1. Hf2ZrTiO8 (space group Pmm2), +2% biaxial strain in the (001) plane: PBEsol hole mass (harmonic mean over directions) 2.405 m_e, energy relative to the unstrained cell 4.862 meV/atom, mean in-plane stress, positive in tension 1.964 GPa
2. InGaPAs (space group #115): PBEsol hole mass (harmonic mean over directions) 0.075 m_e
3. Bi2Te2Se, two-dimensional crystal, biaxial in-plane strain ε = +1%: PBE hole mass (harmonic mean over directions) 0.532 m_e, energy relative to the unstrained cell 1.361 meV/atom, mean in-plane stress, positive in tension 0.670 N/m
4. Ga2AlSb3 (space group P3m1): PBEsol+D3 hole mass (harmonic mean over directions) 0.067 m_e, shear modulus (Hill average) 31.12 GPa, Young's modulus (Hill average) 78.53 GPa, elastic constant C11 102.1 GPa, elastic constant C12 34.34 GPa
5. Cs2HgCl4 (space group P21), +1.6% biaxial strain in the (010) plane, other dimensions held: PBEsol (remark: doubtful) hole mass (harmonic mean over directions) 1.458 m_e
6. ordered Mg0.2Zn0.8O (space group #44), -1.2% uniaxial deformation along [010]: PBEsol (remark: doubtful) hole mass (harmonic mean over directions) 0.565 m_e
7. LiNbO3-type MgTiO3 (space group R3c): PBE hole mass (harmonic mean over directions) 1.911 m_e, shear modulus (Hill average) 77.03 GPa, Young's modulus (Hill average) 198.4 GPa, elastic constant C11 298.3 GPa, elastic constant C12 115.9 GPa
8. stishovite (silicon dioxide) (space group #136), +4.5% shear deformation between [001] and [110]: PBE (remark: doubtful: the differences between the cells may be largely numerical noise or rounding) hole mass (harmonic mean over directions) 1.281 m_e
9. Sn3SiSe8 (space group P-3m1): PBE+D3(BJ) (remark: doubtful: the gap is so narrow that the bands may be inverted) hole mass (harmonic mean over directions) 0.665 m_e
10. La2YLuO6 (space group #156): PBE (remark: doubtful) hole mass (harmonic mean over directions) 4.088 m_e
11. NaCaHfNbO6 (space group #216): PBEsol (remark: doubtful) hole mass (harmonic mean over directions) 1.451 m_e
12. Al2TaNbO8 (space group Cm), +3.6% biaxial strain in the (001) plane: PBE (remark: doubtful) hole mass (harmonic mean over directions) 3.402 m_e
13. trilithium bismuthide (space group #194), under uniaxial strain of -2.4% in the [0001] direction, other dimensions fixed: PBE+D3 hole mass (harmonic mean over directions) 0.259 m_e
14. BaAl2HfO6 (space group #123): r2SCAN (remark: doubtful) hole mass (harmonic mean over directions) 2.227 m_e
15. Li4TeO5 (space group #2), -4.5% (010) biaxial strain: PBE hole mass (harmonic mean over directions) 2.349 m_e
16. lead diiodide, two-dimensional crystal: PBE hole mass (harmonic mean over directions) 1.148 m_e
17. Mo4S3Se4Te (space group P3m1): GFN1-xTB (tight binding) (remark: doubtful: it relaxed to a cell whose proportions differ from the given one's by over 8%) hole mass (harmonic mean over directions) 1.059 m_e, shear modulus (Hill average) 26.88 GPa, Young's modulus (Hill average) 68.66 GPa, elastic constant C11 137.8 GPa, elastic constant C12 25.39 GPa
18. Au2ZnSiS4 (space group #121), at 2 gigapascals: PBEsol hole mass (harmonic mean over directions) 0.199 m_e
19. yttrium orthotantalate (space group #65): PBE (remark: doubtful) hole mass (harmonic mean over directions) 2.428 m_e
20. CSiO4 (space group #20): PBEsol hole mass (harmonic mean over directions) 1.944 m_e
21. hafnium orthosilicate (space group #65), at 3 gigapascals: LDA hole mass (harmonic mean over directions) 1.603 m_e
22. CsSrI3 (space group Pm-3m): AM05 (remark: doubtful) hole mass (harmonic mean over directions) 1.216 m_e
23. potassium strontium orthovanadate (space group #62), -1.5% (100) biaxial strain: rSCAN hole mass (harmonic mean over directions) 2.181 m_e
24. Ga5AlSb6 (space group P3m1), at 6 GPa: r2SCAN hole mass (harmonic mean over directions) 0.123 m_e
25. Ge2Sb2S5 (space group P-3m1): r2SCAN+rVV10 hole mass (harmonic mean over directions) 0.303 m_e
26. CdZnCl2Br2 (space group Cm), +1% biaxial strain in the (100) plane: LDA (remark: doubtful) hole mass (harmonic mean over directions) 1.108 m_e
27. Ca4NSbBr2 (space group #119), at 4 gigapascals: GLLB-SC (remark: doubtful) hole mass (harmonic mean over directions) 0.907 m_e
28. SnZn3Zr4O12 (space group Im-3): PBEsol hole mass (harmonic mean over directions) 4.787 m_e, shear modulus (Hill average) 77.76 GPa, Young's modulus (Hill average) 206.0 GPa, elastic constant C11 338.7 GPa, elastic constant C12 123.8 GPa
29. In2Al5BN8 (space group #156): PBE hole mass (harmonic mean over directions) 0.745 m_e
30. HfMoO5 (space group #6), (001)-plane biaxial strain: +1.5%, cell clamped out of plane: PBEsol hole mass (harmonic mean over directions) 2.046 m_e, energy relative to the unstrained cell 5.563 meV/atom, mean in-plane stress, positive in tension 4.756 GPa
31. Zn2Te3O8 (space group C2/c): PBEsol (remark: doubtful) hole mass (harmonic mean over directions) 4.460 m_e
32. HfNiSi (space group #216), -1.5% (001) biaxial strain: PBEsol hole mass (harmonic mean over directions) 0.683 m_e, energy relative to the unstrained cell 7.513 meV/atom, mean in-plane stress, positive in tension -5.157 GPa